Computed values

tetragonal EuAg2Si2 (I4/mmm), +1.6% (110) biaxial strain, out-of-plane dimension fixed / PET-OMat-S (machine-learned potential) / energy relative to the unstrained structure: 5.527 meV/atom / mean in-plane normal stress in the tension-positive convention: 2.694 GPa
trigonal Hg2Cd6S7Se (P3m1), -1% equibiaxial strain in (11-20) / DFT (PBEsol) / energy relative to the unstrained structure: 1.220 meV/atom / mean in-plane normal stress in the tension-positive convention: -0.747 GPa
monoclinic CoI3 (C2/m), -1.6% [010] uniaxial strain / rev-vdW-DF2 / energy relative to the unstrained structure: 1.454 meV/atom / uniaxial tensile stress (negative in compression): -0.943 GPa
hexagonal Mo2In2C (P63/mmc), +2% (0001) biaxial strain, out-of-plane dimension fixed / MACE-MPA-0 (machine-learned potential) / energy relative to the unstrained structure: 10.41 meV/atom / mean in-plane normal stress in the tension-positive convention: 4.715 GPa
rhombohedral Ga4Al3P3Sb4 (R3m), -1.6% equibiaxial strain in (0001) / r2SCAN meta-GGA / energy relative to the unstrained structure: 6.046 meV/atom / mean in-plane normal stress in the tension-positive convention: -2.411 GPa
monoclinic HfZrTi2O8 (Cm), -2.4% equibiaxial strain in (001) / SevenNet-l3i5 (machine-learned potential) / energy relative to the unstrained structure: 8.461 meV/atom / mean in-plane normal stress in the tension-positive convention: -3.859 GPa
tetragonal HfCuIr2Co2Al2 (P-4m2), +1.5% equibiaxial strain in (001) / PET-OMAD-S (machine-learned potential) / energy relative to the unstrained structure: 3.675 meV/atom / mean in-plane normal stress in the tension-positive convention: 3.083 GPa
rhombohedral AcCd2BiO6 (R3), -2.4% equibiaxial strain in (0001) / DFT (PBEsol) / energy relative to the unstrained structure: 11.68 meV/atom / mean in-plane normal stress in the tension-positive convention: -5.016 GPa
rhombohedral VMnCo4Ga2 (R-3m), +3% (0001) biaxial strain, out-of-plane dimension fixed / PET-OMat-S (machine-learned potential) / energy relative to the unstrained structure: 25.45 meV/atom / mean in-plane normal stress in the tension-positive convention: 10.61 GPa
Ge6SnSi3C6 (Pm), +1% biaxial strain in the (001) plane / PET-OMat-S (machine-learned potential) / energy relative to the unstrained structure: 2.777 meV/atom / mean in-plane normal stress in the tension-positive convention: 3.082 GPa
tetragonal Hf2VIn (P4/mmm), +1% equibiaxial strain in (001) / MACE-MPA-0 (machine-learned potential) / energy relative to the unstrained structure: 1.760 meV/atom / mean in-plane normal stress in the tension-positive convention: 1.408 GPa
tetragonal NbVRu4Zn2 (P4/mmm), +1% [110] uniaxial strain / PET-OMAD-S (machine-learned potential) / energy relative to the unstrained structure: 1.248 meV/atom / uniaxial tensile stress (negative in compression): 2.956 GPa
orthorhombic Nb15Co (Cmmm), uniaxially strained by +1.6% along [010], zero transverse strain / GFN1-xTB (tight binding) / energy relative to the unstrained structure: 3.035 meV/atom / uniaxial tensile stress (negative in compression): 2.224 GPa
tetragonal Nb5MoSn2 (P-4m2), -1% equibiaxial strain in (001) / PET-OMat-S (machine-learned potential) / energy relative to the unstrained structure: 3.034 meV/atom / mean in-plane normal stress in the tension-positive convention: -2.841 GPa
tetragonal Ni3Pt4Cu (P4/mmm), +2% [001] uniaxial strain / PET-OMat-S (machine-learned potential) / energy relative to the unstrained structure: 2.215 meV/atom / uniaxial tensile stress (negative in compression): 2.644 GPa
trigonal SnAs4Se7 (P-3m1), uniaxially strained by +2.4% along [11-20], zero transverse strain / rev-vdW-DF2 / energy relative to the unstrained structure: 4.211 meV/atom / uniaxial tensile stress (negative in compression): 2.377 GPa
1T-PtS2 (P-3m1), +1.12% shear strain between [1-100] and [0001] / PET-OMat-S+D3(BJ) (machine-learned potential) (remark: doubtful: it relaxed to a cell whose proportions differ from the given one's by over 8%) / energy relative to the unstrained structure: 0.241 meV/atom / shear stress σ_s: 0.411 GPa
tetragonal Sc2OS2 (P4/nmm), +3.6% equibiaxial strain in (001) / TM / energy relative to the unstrained structure: 26.93 meV/atom / mean in-plane normal stress in the tension-positive convention: 6.865 GPa
ilmenite CdSnO3 (R-3), +2.4% uniaxial strain along [1-100], other dimensions held / r2SCAN meta-GGA / energy relative to the unstrained structure: 6.206 meV/atom / uniaxial tensile stress (negative in compression): 6.255 GPa
V3W5 (Im-3m), -1.2% uniaxial strain along [111] / MACE-MPA-0 (machine-learned potential) / energy relative to the unstrained structure: 1.510 meV/atom / uniaxial tensile stress (negative in compression): -2.695 GPa
Ti2Ta2Nb2C3 (C2/m), -0.75% uniaxial strain along [100] / SevenNet-0 (machine-learned potential) / energy relative to the unstrained structure: 0.367 meV/atom / uniaxial tensile stress (negative in compression): -1.115 GPa
rhombohedral InGaSSe (R3m), -1.6% equibiaxial strain in (0001) / DFT-LDA / energy relative to the unstrained structure: 4.397 meV/atom / mean in-plane normal stress in the tension-positive convention: -1.872 GPa
monoclinic TiPdAu6 (C2/m), +1% [100] uniaxial strain / EAM (force field) / energy relative to the unstrained structure: 0.315 meV/atom / uniaxial tensile stress (negative in compression): 0.618 GPa
orthorhombic SrSn3Ti4O12 (Amm2), -0.5% [010] uniaxial strain / PET-OMat-S (machine-learned potential) / energy relative to the unstrained structure: 0.140 meV/atom / uniaxial tensile stress (negative in compression): -0.607 GPa
trigonal Mg2PbCl6 (P-31m), +3% (0001) biaxial strain, out-of-plane dimension fixed / DFT (PBEsol) / energy relative to the unstrained structure: 11.59 meV/atom / mean in-plane normal stress in the tension-positive convention: 2.499 GPa
orthorhombic ordered Sn0.5Ge0.5 (Amm2), -0.5% [100] uniaxial strain / DFT (PBEsol) (remark: doubtful) / energy relative to the unstrained structure: 0.306 meV/atom
Sn3Ge12Si (R3m), -0.8% biaxial strain in the (0001) plane / r2SCAN meta-GGA / energy relative to the unstrained structure: 1.520 meV/atom / mean in-plane normal stress in the tension-positive convention: -1.244 GPa
rhombohedral ordered AlAs0.4Sb0.6 (R-3m), uniaxially strained by +2% along [0001], zero transverse strain / PET-OMat-S (machine-learned potential) / energy relative to the unstrained structure: 1.808 meV/atom / uniaxial tensile stress (negative in compression): 1.298 GPa
triclinic GaB4As3PSb (P1), +2% (100) biaxial strain, out-of-plane dimension fixed / SevenNet-l3i5+D3(BJ) (machine-learned potential) / energy relative to the unstrained structure: 10.56 meV/atom / mean in-plane normal stress in the tension-positive convention: 5.290 GPa
monoclinic FeCo3Pt (P21/m), +1.5% equibiaxial strain in (001) / EAM (force field) / energy relative to the unstrained structure: 1.738 meV/atom / mean in-plane normal stress in the tension-positive convention: 1.408 GPa
CaSnO3 (R-3), +1.5% shear strain between [0001] and [1-100] / PET-OMat-S (machine-learned potential) / energy relative to the unstrained structure: 0.480 meV/atom / shear stress σ_s: 0.749 GPa
monoclinic VNbO4 (P21/m), strained +6.75% in shear between [001] and [100] / PET-OMat-S (machine-learned potential) / energy relative to the unstrained structure: 4.570 meV/atom / shear stress σ_s: 1.169 GPa